First-principles data

compound & case & theory & remark & result \\
\hline
breaking of the Ge–F bond in Ge(OH)₃-F by aqueous HF₂⁻ & 3 further explicit waters, etchant at 1 mol/L, associative path & LC-ωPBE-D3(BJ)/SMD//B3LYP-D4 & this method missed its lab check & ΔG‡ at 25 °C (maximum rise in G from the reactants or any prior minimum) 25.3 kJ/mol; log10 of the per-bond transition state theory rate in s⁻¹ at 25 °C in 1 M etchant 8.4 \\
Si-O bond breaking by H₃PO₄(aq) in SiO₂ modeled as a Si(OSiH₃)F₂-OSiH₃ cluster & 2 further explicit waters, etchant at 1 mol/L, associative path & LC-ωPBE-D3(BJ)/SMD//B3LYP-D4 & this method missed its lab check & ΔG‡ at 25 °C (maximum rise in G from the reactants or any prior minimum) 59.7 kJ/mol; log10 of the per-bond transition state theory rate in s⁻¹ at 25 °C in 1 M etchant 2.3 \\
wet-etch step in which aqueous HF₂⁻ breaks the Sc-N bond of the ScN cluster model ScCl₂(H₂O)-NHSc(OH)₂(H₂O) & 3 further explicit waters, etchant at 1 mol/L, a path on which the metal first binds the new group & ωB97M-V/C-PCM//B3LYP-D4 & this method missed its lab check; rough, as its top isn't a saddle; the metal has fewer neighbors than in many solids, so may react far more easily than its film; the metal may hold too few waters; ωB97M-V's barriers on metals are below measured ones; forms with a further bridge, which can be much lower, were left out & ΔG‡ at 25 °C (maximum rise in G from the reactants or any prior minimum) 61.9 kJ/mol; log10 of the per-bond transition state theory rate in s⁻¹ at 25 °C in 1 M etchant 1.9 \\
Zn-S bond-breaking step in wet etching of ZnS (modeled by the Zn(OH)(H₂O)₂-SH cluster) by liquid water & 3 further explicit waters, in pure water, hydrolysis & LC-ωPBE-D3(BJ)/SMD//B3LYP-D4 & this method missed its lab check; the metal has fewer neighbors than in many solids, so may react far more easily than its film; the metal may hold too few waters; ωB97M-V's barriers on metals are below measured ones & ΔG‡ at 25 °C (maximum rise in G from the reactants or any prior minimum) 67.6 kJ/mol; log10 of the pseudo-first-order Eyring rate constant per bond in s⁻¹ at 25 °C in pure water 1.0 \\
cleavage of the Al–N bond by aqueous F⁻ in the AlCl₂(H₂O)-NHAl(OH)₂(H₂O) cluster model of AlN & 3 further explicit waters, etchant at 1 mol/L, a path on which the metal first binds the new group & r²SCAN-D4/SMD//B3LYP-D4 & this method missed its lab check; the metal has fewer neighbors than in many solids, so may react far more easily than its film; the metal may hold too few waters; ωB97M-V's barriers on metals are below measured ones; forms with a further bridge, which can be much lower, were left out & ΔG‡ at 25 °C (maximum rise in G from the reactants or any prior minimum) 51.4 kJ/mol; log10 of the per-bond transition state theory rate in s⁻¹ at 25 °C in 1 M etchant 3.8 \\
Si-Si bond-cleavage reaction of SiH₂(NH₂)-SiH₃ with OH⁻ in aqueous medium (Si-rich silicon nitride cluster model) & 3 further explicit waters, etchant at 1 mol/L, associative path & LC-ωPBE-D3(BJ)/SMD//B3LYP-D4 & this method missed its lab check & ΔG‡ at 25 °C (maximum rise in G from the reactants or any prior minimum) 46.3 kJ/mol; log10 of the per-bond transition state theory rate in s⁻¹ at 25 °C in 1 M etchant 4.7 \\
oxidation of the Si-H bond of SiH₂(GeH₃)-H (SiGe cluster model) by H₂O₂(aq) with NH₃(aq) & 3 further explicit waters, etchant at 1 mol/L, its parts already together, multistep oxidation & ωB97M-V/SMD//B3LYP-D4 & this method missed its lab check & ΔG‡ at 25 °C (maximum rise in G from the reactants or any prior minimum) 113.5 kJ/mol; base-10 logarithm of the per-bond Eyring rate in s⁻¹ at 25 °C and a pre-associated etchant concentration of 1 mol L⁻¹ -7.1 \\
the aqueous cleavage of the Ge-N bond of GeF3-NH2 (a cluster model of the oxidised surface of a nitride of Ge) by HCl & 3 further explicit waters, etchant at 1 mol/L, its parts already together, associative path & ωB97M-V/SMD//B3LYP-D4 & this method missed its lab check & ΔG‡ at 25 °C (maximum rise in G from the reactants or any prior minimum) 85.8 kJ/mol; base-10 logarithm of the per-bond Eyring rate in s⁻¹ at 25 °C and a pre-associated etchant concentration of 1 mol L⁻¹ -2.2 \\
the aqueous cleavage of the Si-O bond of Si(OH)3-OSiH3 (a cluster model of SiO2) by H3PO4 & 4 further explicit waters, etchant at 1 mol/L, an alternative to the lowest path found, associative path & ωB97M-V/SMD//B3LYP-D4 & this method missed its lab check & ΔG‡ at 25 °C (maximum rise in G from the reactants or any prior minimum) 75.6 kJ/mol \\
oxalic acid cleavage of the Zr-O bond in Zr(OH)₃-OZr(OH)₃, a cluster model of ZrO₂, in aqueous solution & 3 further explicit waters, etchant at 1 mol/L, an alternative to the lowest path found, a path on which the metal first binds the new group & PBE0-D3(BJ)/SMD//B3LYP-D4 & this method missed its lab check; the vibrations don't confirm a saddle; the metal has fewer neighbors than in many solids, so may react far more easily than its film; the metal may hold too few waters; ωB97M-V's barriers on metals are below measured ones; forms with a further bridge, which can be much lower, were left out & ΔG‡ at 25 °C (maximum rise in G from the reactants or any prior minimum) 45.4 kJ/mol \\
aqueous cleavage of the Si-C bond of SiF₃-CF₃ (a cluster model of a low-k film, as made or after a plasma) by HF & 3 further explicit waters, etchant at 1 mol/L, associative path & ωB97M-V/SMD//B3LYP-D4 & this method missed its lab check & ΔG‡ at 25 °C (maximum rise in G from the reactants or any prior minimum) 113.9 kJ/mol; log10 of the per-bond transition state theory rate in s⁻¹ at 25 °C in 1 M etchant -7.2; base-10 logarithm of the second-order rate constant per bond in L/(mol·s) from the Eyring equation at 25 °C and infinite dilution 1.9 \\
the aqueous cleavage of the Hf-O bond of HfF3-OHf(OH)3 (a cluster model of HfO2) by HF with H3O⁺ & 3 further explicit waters, etchant at 1 mol/L, its parts already together, a path on which the metal first binds the new group & ωB97M-V/C-PCM//B3LYP-D4 & this method missed its lab check; the metal has fewer neighbors than in many solids, so may react far more easily than its film; the metal may hold too few waters; ωB97M-V's barriers on metals are below measured ones; forms with a further bridge, which can be much lower, were left out & ΔG‡ at 25 °C (maximum rise in G from the reactants or any prior minimum) 35.8 kJ/mol; base-10 logarithm of the per-bond Eyring rate in s⁻¹ at 25 °C and a pre-associated etchant concentration of 1 mol L⁻¹ 6.5 \\
Si–Si bond scission by aqueous OH⁻ in Si(OH)₃-Si(GeH₃)₃ (SiGe cluster model) & 3 further explicit waters, etchant at 1 mol/L, associative path & ωB97M-V/C-PCM//B3LYP-D4 & this method missed its lab check & ΔG‡ at 25 °C (maximum rise in G from the reactants or any prior minimum) 52.0 kJ/mol; log10 of the per-bond transition state theory rate in s⁻¹ at 25 °C in 1 M etchant 3.7 \\
Si–N bond cleavage by aqueous H₂PO₄⁻ in the silicon nitride cluster model Si(OH)₂F-NHSiH₃ & 3 further explicit waters, etchant at 1 mol/L, associative path & r²SCAN-D4/SMD//B3LYP-D4 & this method missed its lab check; ωB97M-V's Si-N barriers are far below those from measured etch rates & ΔG‡ at 25 °C (maximum rise in G from the reactants or any prior minimum) 33.0 kJ/mol; log10 of the per-bond transition state theory rate in s⁻¹ at 25 °C in 1 M etchant 7.0 \\
the aqueous cleavage of the Sn-O bond of Sn(OH)F2-OSn(OH)3 (a cluster model of SnO2) by water & 3 further explicit waters, in pure water, hydrolysis & PBE0-D3(BJ)/SMD//B3LYP-D4 & this method missed its lab check; the metal has fewer neighbors than in many solids, so may react far more easily than its film; the metal may hold too few waters; ωB97M-V's barriers on metals are below measured ones; forms with a further bridge, which can be much lower, were left out & ΔG‡ at 25 °C (maximum rise in G from the reactants or any prior minimum) 48.3 kJ/mol; log10 of the pseudo-first-order Eyring rate constant per bond in s⁻¹ at 25 °C in pure water 4.3 \\
oxidation of the Ge–H bond in the Ge cluster model Ge(GeH₃)(OH)₂-H by H₂O₂ in aqueous solution & 3 further explicit waters, etchant at 1 mol/L, an alternative to the lowest path found, one-step oxidation & ωB97M-V/C-PCM//B3LYP-D4 & this method missed its lab check; probably too high, as this functional overestimates saddles with a long O-O bond; ωB97M-V's barriers for Ge and SiGe are far above those from measured etch rates & ΔG‡ at 25 °C (maximum rise in G from the reactants or any prior minimum) 159.3 kJ/mol \\
SiH₂(SiH₃)-SiH₃ + HO₂⁻ reaction in water (Si–Si bond oxidation, silicon cluster model) & no further explicit waters, etchant at 1 mol/L, multistep oxidation & r²SCAN-D4/SMD//B3LYP-D4 & this method missed its lab check; with so few waters the barrier may be far off & ΔG‡ at 25 °C (maximum rise in G from the reactants or any prior minimum) 35.3 kJ/mol; log10 of the per-bond transition state theory rate in s⁻¹ at 25 °C in 1 M etchant 6.6 \\
wet-etch step in which aqueous HF₂⁻ breaks the Mo-O bond of the MoO₃ cluster model MoO₂(OH)-OMoO₂OH & 1 further explicit water, etchant at 1 mol/L, a path on which the metal first binds the new group & r²SCAN-D4/SMD//B3LYP-D4 & this method missed its lab check; the metal has fewer neighbors than in many solids, so may react far more easily than its film; the metal may hold too few waters; with so few waters the barrier may be far off; ωB97M-V's barriers on metals are below measured ones; forms with a further bridge, which can be much lower, were left out & ΔG‡ at 25 °C (maximum rise in G from the reactants or any prior minimum) 23.4 kJ/mol; log10 of the per-bond transition state theory rate in s⁻¹ at 25 °C in 1 M etchant 8.7 \\
cleavage of the Si–O bond in Si(CH₂Cl)(CH₃)₂-OSiH₃ (a model cluster for a silylated oxide or low-k dielectric) by aqueous OH⁻ & 3 further explicit waters, etchant at 1 mol/L, associative path & LC-ωPBE-D3(BJ)/SMD//B3LYP-D4 & this method missed its lab check & ΔG‡ at 25 °C (maximum rise in G from the reactants or any prior minimum) 73.5 kJ/mol; log10 of the per-bond transition state theory rate in s⁻¹ at 25 °C in 1 M etchant -0.1 \\
Ti-O bond breaking by H₃PO₄(aq) in TiO₂ modeled as a TiF₃-OTi(OH)₃ cluster & 3 further explicit waters, etchant at 1 mol/L, an alternative to the lowest path found, a path on which the metal first binds the new group & LC-ωPBE-D3(BJ)/SMD//B3LYP-D4 & this method missed its lab check; the metal has fewer neighbors than in many solids, so may react far more easily than its film; the metal may hold too few waters; ωB97M-V's barriers on metals are below measured ones; forms with a further bridge, which can be much lower, were left out & ΔG‡ at 25 °C (maximum rise in G from the reactants or any prior minimum) 50.8 kJ/mol \\
the aqueous cleavage of the Si-Si bond of SiF3-SiH2F (a cluster model of silicon) by HF2⁻ & 3 further explicit waters, etchant at 1 mol/L, associative path & ωB97M-V/C-PCM//B3LYP-D4 & this method missed its lab check & ΔG‡ at 25 °C (maximum rise in G from the reactants or any prior minimum) 60.2 kJ/mol; log10 of the per-bond transition state theory rate in s⁻¹ at 25 °C in 1 M etchant 2.3 \\
H₃PO₄-induced Si–N bond scission at the SiF₂-NH unit of the silicon nitride model ring SiF₂NH(SiH₂NH) in water & 3 further explicit waters, etchant at 1 mol/L, associative path & PBE0-D3(BJ)/SMD//B3LYP-D4 & this method missed its lab check; ωB97M-V's Si-N barriers are far below those from measured etch rates & ΔG‡ at 25 °C (maximum rise in G from the reactants or any prior minimum) 40.3 kJ/mol; log10 of the per-bond transition state theory rate in s⁻¹ at 25 °C in 1 M etchant 5.7 \\
Mo-O bond breaking by H₃PO₄(aq) in MoO₃ modeled as a MoO₂(OH)-OMoO₂OH cluster & 4 further explicit waters, etchant at 1 mol/L, an alternative to the lowest path found, a path on which the metal first binds the new group & PBE0-D3(BJ)/SMD//B3LYP-D4 & this method missed its lab check; the metal has fewer neighbors than in many solids, so may react far more easily than its film; the metal may hold too few waters; ωB97M-V's barriers on metals are below measured ones; forms with a further bridge, which can be much lower, were left out & ΔG‡ at 25 °C (maximum rise in G from the reactants or any prior minimum) 32.5 kJ/mol \\
Ga-O bond breaking by aqueous H₂O₂ in the Ga(OH)₂(H₂O)-OSi(OH)₃ cluster model of Ga silicate without splitting the etchant's O-O bond & 3 further explicit waters, etchant at 1 mol/L, a path on which the metal first binds the new group & ωB97M-V/C-PCM//B3LYP-D4 & this method missed its lab check; the metal has fewer neighbors than in many solids, so may react far more easily than its film; the metal may hold too few waters; ωB97M-V's barriers on metals are below measured ones; forms with a further bridge, which can be much lower, were left out & ΔG‡ at 25 °C (maximum rise in G from the reactants or any prior minimum) 40.4 kJ/mol; log10 of the per-bond transition state theory rate in s⁻¹ at 25 °C in 1 M etchant 5.7 \\